HSE06 with spin–orbit coupling run on Ag₂Si₂O₅ in No. 60, electrons as charge carriers finished: absolute Seebeck coefficient S(T = 900 K) at doping level N = 1e+18 cm⁻³ = -576 uV/K, absolute Seebeck coefficient S(T = 900 K) at doping level N = 1e+19 cm⁻³ = -379 uV/K, absolute Seebeck coefficient S(T = 900 K) at doping level N = 1e+20 cm⁻³ = -191 uV/K, absolute Seebeck coefficient S(T = 900 K) at doping level N = 1e+21 cm⁻³ = -61 uV/K
r2SCAN meta-GGA run on MgHgS2 in Pna21 finished: longitudinal piezoelectric e constant maximised over direction = 0.50 C m⁻², effective d33 along the optimum direction = 10.2 pC/N, highest shear-mode piezoelectric charge coefficient = 20.1 pC/N, magnitude of the hydrostatic piezoelectric coefficient dh = 1.1 pC/N, longitudinal piezoelectric g constant maximised over direction = 90.0 mV m/N, maximum piezoelectric coupling k² for the thickness mode = 2.4 %
HSE06 with spin–orbit coupling run on Ca₄BiSbO in No. 107, hole-type charge carriers finished: absolute Seebeck coefficient S(T = 900 K) at doping level N = 1e+18 cm⁻³ = 552 uV/K, absolute Seebeck coefficient S(T = 900 K) at doping level N = 1e+19 cm⁻³ = 358 uV/K, absolute Seebeck coefficient S(T = 900 K) at doping level N = 1e+20 cm⁻³ = 181 uV/K, absolute Seebeck coefficient S(T = 900 K) at doping level N = 1e+21 cm⁻³ = 56 uV/K
r2SCAN with spin–orbit coupling run on BiTe₂ in No. 12, hole-type charge carriers (remark: The undoped crystal's own electrons and holes change the coefficient by 10 μV/K or more up to 10¹⁹ per cm³ at 300 K, up to 10¹⁹ at 600 K and up to 10²⁰ at 900 K, and the second set's often at heavier doping and lower temperature too. Those values hang on the gap, and on giving electrons and holes the same relaxation time. r2SCAN usually makes a gap too narrow. HSE06 gives these bands a gap of 0.15 eV) finished: absolute Seebeck coefficient S(T = 900 K) at doping level N = 1e+18 cm⁻³ = 15 uV/K, absolute Seebeck coefficient S(T = 900 K) at doping level N = 1e+19 cm⁻³ = 42 uV/K, absolute Seebeck coefficient S(T = 900 K) at doping level N = 1e+20 cm⁻³ = 174 uV/K, absolute Seebeck coefficient S(T = 900 K) at doping level N = 1e+21 cm⁻³ = 94 uV/K
r2SCAN+rVV10 run on WTe2 in P-6m2 finished: heat of formation = -0.07 eV per atom; vs lab value: WTe2 (Pmn21): formation enthalpy -38 kJ/mol (single crystal, 298.15 K, fluorine combustion calorimetry)
HSE06 with spin–orbit coupling run on BaSF in No. 12, hole-type charge carriers finished: absolute Seebeck coefficient S(T = 900 K) at doping level N = 1e+18 cm⁻³ = 804 uV/K, absolute Seebeck coefficient S(T = 900 K) at doping level N = 1e+19 cm⁻³ = 605 uV/K, absolute Seebeck coefficient S(T = 900 K) at doping level N = 1e+20 cm⁻³ = 406 uV/K, absolute Seebeck coefficient S(T = 900 K) at doping level N = 1e+21 cm⁻³ = 205 uV/K
r2SCAN with spin–orbit coupling run on lithium tantalate in No. 198, hole-type charge carriers finished: absolute Seebeck coefficient S(T = 900 K) at doping level N = 1e+18 cm⁻³ = 892 uV/K, absolute Seebeck coefficient S(T = 900 K) at doping level N = 1e+19 cm⁻³ = 694 uV/K, absolute Seebeck coefficient S(T = 900 K) at doping level N = 1e+20 cm⁻³ = 495 uV/K, absolute Seebeck coefficient S(T = 900 K) at doping level N = 1e+21 cm⁻³ = 297 uV/K
r2SCAN meta-GGA run on Ca6SeS5 in C2/m finished: E above hull = 5 meV atom⁻¹, atomization energy per atom = 4.92 eV per atom, crystallographic density Dx = 2.81 g/cm^3